Simulation summary

Formula  Space group  System  Method  Remark  Result
rhombohedral MgZnSe₂  R3m, no. 160  -  DFT-PBE  -  directional harmonic mean hole mass ⟨1/m_h*⟩⁻¹ 0.321 m0
orthorhombic Ta₂O₅  Cmmm, no. 65  -0.75% strain applied along the [010] axis  DFT-PBEsol  -  directional harmonic mean hole mass ⟨1/m_h*⟩⁻¹ 2.148 m0; energy relative to the unstrained structure 0.712 meV atom⁻¹; uniaxial stress (+ tensile, − compressive) -2.058 GPa
Ga2ScAlO6  P1  +1.5% biaxial strain in the (100) plane, other dimensions held  DFT (LDA)  -  directional harmonic mean hole mass ⟨1/m_h*⟩⁻¹ 3.404 m0
rhombohedral Al₄P₃As  R3m, no. 160  -1% strain applied along the [11-20] axis  DFT-PBEsol  -  directional harmonic mean hole mass ⟨1/m_h*⟩⁻¹ 0.368 m0; energy relative to the unstrained structure 0.816 meV atom⁻¹; uniaxial stress (+ tensile, − compressive) -1.206 GPa
tetragonal KAgO  I4/mmm, no. 139  -  DFT (LDA)  -  directional harmonic mean hole mass ⟨1/m_h*⟩⁻¹ 2.535 m0
rhombohedral K₂LiLuCl₆  R-3m, no. 166  -  WC  -  directional harmonic mean hole mass ⟨1/m_h*⟩⁻¹ 1.614 m0
alpha-Si3N4  P31c  +0.8% biaxial strain in the (10-10) plane  RPBE  -  directional harmonic mean hole mass ⟨1/m_h*⟩⁻¹ 1.473 m0
rhombohedral MgZn₄S₃Se₂  R3m, no. 160  uniaxially strained by +2.4% along [1-100], zero transverse strain  DFT-PBE  -  directional harmonic mean hole mass ⟨1/m_h*⟩⁻¹ 0.383 m0; energy relative to the unstrained structure 3.572 meV atom⁻¹; uniaxial stress (+ tensile, − compressive) 2.303 GPa
cubic MgPbHfTiO₆  F-43m, no. 216  -  DFT-PBE  doubtful  directional harmonic mean hole mass ⟨1/m_h*⟩⁻¹ 1.236 m0
tetragonal HfZrGe₂O₈  I-4, no. 82  (001) biaxial strain, ε = +1%  DFT-PBE  doubtful  directional harmonic mean hole mass ⟨1/m_h*⟩⁻¹ 4.275 m0
CdMgTe2  P3m1  -  DFT-PBE  -  directional harmonic mean hole mass ⟨1/m_h*⟩⁻¹ 0.303 m0
InScO3  R-3c  -  DFT-PBEsol  -  directional harmonic mean hole mass ⟨1/m_h*⟩⁻¹ 0.746 m0
trigonal Mg₆SSe₃Te₂  P3m1, no. 156  -  DFT-r2SCAN  -  directional harmonic mean hole mass ⟨1/m_h*⟩⁻¹ 0.552 m0
monoclinic SnSiO₄  C2/c, no. 15  -  DFT-PBEsol  doubtful  directional harmonic mean hole mass ⟨1/m_h*⟩⁻¹ 1.838 m0
monoclinic HfMoO₅  Cm, no. 8  Cm ordering, 71% unlike pairs  DFT (LDA)  doubtful  directional harmonic mean hole mass ⟨1/m_h*⟩⁻¹ 2.530 m0
orthorhombic ZnSiN2  Pna21  -  DFT-PBEsol  -  directional harmonic mean hole mass ⟨1/m_h*⟩⁻¹ 1.185 m0
orthorhombic K₂PbO₃  Cmcm, no. 63  -  DFT-PBEsol  doubtful  directional harmonic mean hole mass ⟨1/m_h*⟩⁻¹ 2.073 m0
Ga3AlO6  Cm  -1.5% uniaxial strain along [001]  DFT-PBEsol  doubtful  directional harmonic mean hole mass ⟨1/m_h*⟩⁻¹ 0.897 m0
monoclinic InSc₂BN₄  Cm, no. 8  +1.5% equibiaxial strain in (010), other strain components zero  DFT-PBEsol  doubtful  directional harmonic mean hole mass ⟨1/m_h*⟩⁻¹ 0.298 m0
cubic GeSiO₄  F-43m, no. 216  -  DFT-PBEsol  doubtful  directional harmonic mean hole mass ⟨1/m_h*⟩⁻¹ 1.691 m0
orthorhombic Ba₂SbVO₆  Amm2, no. 38  -  DFT-r2SCAN  -  directional harmonic mean hole mass ⟨1/m_h*⟩⁻¹ 1.696 m0
monoclinic In₂Ga₃AlP₆  Cm, no. 8  -  SCAN  -  directional harmonic mean hole mass ⟨1/m_h*⟩⁻¹ 0.313 m0
Ga5InN6  P3m1  -0.5% biaxial strain in the (0001) plane  r²SCAN+rVV10  -  directional harmonic mean hole mass ⟨1/m_h*⟩⁻¹ 0.601 m0; energy relative to the unstrained structure 0.750 meV atom⁻¹; average in-plane stress (tensile positive) -2.031 GPa
orthorhombic PbZrO₃  Amm2, no. 38  +2% strain applied along the [010] axis  DFT-PBE  -  directional harmonic mean hole mass ⟨1/m_h*⟩⁻¹ 0.619 m0; energy relative to the unstrained structure 2.995 meV atom⁻¹; uniaxial stress (+ tensile, − compressive) 3.366 GPa